Simulation summary

At the HSE06 level, cubic La4Si3 [I-43d, No. 220] shows a calculated density of 5.23 g/cm3 and a formation energy with respect to competing phases of -5 meV atom⁻¹. According to Boltzmann equation in r2SCAN+rVV10, monoclinic AgGaTeSe [Cc, No. 9] has a ratio of coherence conductivity κc to total lattice thermal conductivity κL at 300 K (BTE with the r2SCAN functional) of 10.65 %, a ratio of maximum to minimum directional lattice thermal conductivity at 300 K from the Boltzmann transport equation with the r2SCAN functional of 1.08, a r2SCAN BTE phonon thermal conductivity κph in the direction of poorest heat conduction at 300 K of 0.92 W m⁻¹ K⁻¹, a r2SCAN BTE mode-averaged phonon linewidth normalized by frequency at 300 K of 4.26 % and a directionally averaged lattice thermal conductivity κL at 300 K from the r2SCAN phonon BTE of 0.95 W m⁻¹ K⁻¹. According to r2SCAN, rhombohedral TiNb3O6 [R-3, No. 148] has a compression modulus of 164 GPa. At the r2SCAN, for the best-conducting or the mean polarisation level, cubic Sc12Ni6Bi [Im-3, No. 204] (remark: above a zero of ε1 at 0.36 eV that is too damped to count) shows an Epl of the lowest plasmon mode (best-conducting or average polarization) of 13.58 eV. At the Boltzmann equation in r2SCAN level, orthorhombic K2ZnS2 [Ibam, No. 72] shows a ratio of coherence conductivity κc to total lattice thermal conductivity κL at 300 K (BTE with the r2SCAN functional) of 9.71 %, a ratio of maximum to minimum directional lattice thermal conductivity at 300 K from the Boltzmann transport equation with the r2SCAN functional of 1.92, a r2SCAN BTE phonon thermal conductivity κph in the direction of poorest heat conduction at 300 K of 1.21 W m⁻¹ K⁻¹, a r2SCAN BTE mode-averaged phonon linewidth normalized by frequency at 300 K of 3.27 %, a directionally averaged lattice thermal conductivity κL at 300 K from the r2SCAN phonon BTE of 1.71 W m⁻¹ K⁻¹ and an isotropically averaged lattice contribution to the thermal conductivity for a crystallite size of 20 nm at 300 K (DFT, r2SCAN) of 0.995 W m⁻¹ K⁻¹. According to r2SCAN, orthorhombic Ca2MgZn [Cmcm, No. 63] has a magnetization M of 0.00 μB/atom. At the r2SCAN level, tetragonal SrNiSi3 [I4mm, No. 107] shows a magnetization M of 0.00 μB/atom. At the PBEsol level, tetragonal ScHfTi2Sb2 [I4mm, No. 107] shows a G of 54 GPa and a modulus of elasticity of 140 GPa. According to strained cells' levels (r2SCAN, without spin-orbit coupling), tetragonal Ag2MgGeS4 [I-4, No. 82] has a CBM deformation potential E_def of 4.5 eV. At the G0W0@r2SCAN level, chalcopyrite CdSiAs2 [I-42d] (start: r²SCAN) shows a minimum over k of Ec(k) − Ev(k) in r2SCAN-based G0W0 of 1.57 eV and an Eg,dir − Eg (G0W0 on r2SCAN) of 0.00 eV. Measurements on CdSiAs2 (I-42d) find a band gap of 1.6 eV (chalcopyrite, 298 K). At the r2SCAN level, tetragonal AgCuAl2Te4 (101) [I-4, No. 82] (another cut) shows a surface formation energy of 0.38 J m⁻². At the r2SCAN+U level, Ni3(PO4)(P2O7) [P21/c] shows a magnetization M of 0.00 μB/atom. According to r2SCAN, tetragonal HfIn (100) [P4/mmm, No. 123] has a work function Φ of 4.19 eV. At the r2SCAN level, Nd4SbTe3 [I4/mmm] shows a G of 29 GPa and a modulus of elasticity of 74 GPa. According to Meep, on r2SCAN, cubic Fe7Co [Im-3m, No. 229] has an ER of the wire-grid polarizer (WGP) at 248 nm of 22.1 dB and a wire grid polarizer transmission (248 nm) of 52 %. At the r2SCAN level, monoclinic Ca2AlTaO6 [P21/c, No. 14] shows a LTC in the direction of easiest heat flow at 300 K from the phonon Boltzmann equation at the r2SCAN level of 6.86 W m⁻¹ K⁻¹. According to r2SCAN, orthorhombic Li6Au (111) [Cmcm, No. 63] has a work function Φ of 3.00 eV. According to r2SCAN+rVV10, trigonal RbScMo2O8 [P-3m1, No. 164] has a magnetization M of 0.00 μB/atom. According to r2SCAN, rhombohedral Bi6TaO12 [R-3, No. 148] has a calculated E_gap of 0.00 eV. According to Boltzmann equation in r2SCAN, rhombohedral Ba2CrNbO6 [R-3m, No. 166] (temperature: 300) (remark: without scattering by spins) has a directionally averaged lattice thermal conductivity κL at 300 K from the r2SCAN phonon BTE of 3.82 W m⁻¹ K⁻¹, a r2SCAN phonon thermal conductivity κph in the direction of poorest heat conduction at 300 K of 3.75 W m⁻¹ K⁻¹ and a r2SCAN anisotropy ratio (max/min) of the lattice thermal conductivity κL at 300 K of 1.06. At the r2SCAN level, two-layer pseudowollastonite (CaSiO3) [C2/c, No. 15] shows a G of 51 GPa and a modulus of elasticity of 129 GPa. At the r2SCAN level, hexagonal ScBC (10-12) [P63/mmc, No. 194] shows a surface formation energy of 1.94 J m⁻². According to r2SCAN, monoclinic Zn3Al2S6 [Cm, No. 8] has a ΔHf of -1.10 eV/atom. According to r2SCAN, monoclinic Li4Ti5O12 [C2/c, No. 15] has a LTC in the direction of easiest heat flow at 300 K from the phonon Boltzmann equation at the r2SCAN level of 2.53 W m⁻¹ K⁻¹.